Computed values

When P4/mmm MnPd(001) on Fm-3m MgO(100) is calculated with r²SCAN+rVV10 with HSE06 band edges (remark: this method failed a lab check: a barrier's change between two metals on one substrate), the electron barrier is 1.64 eV and the hole barrier is 5.05 eV.
We ran r²SCAN+rVV10 on a film of rhombohedral Ba3Nb2O8(01-12) on tetragonal LaCuOSe(102) and found that its work of separation is 0.904 J/m², its shortest distance across is 2.47 Å and its interface dipole is -1.03 eV.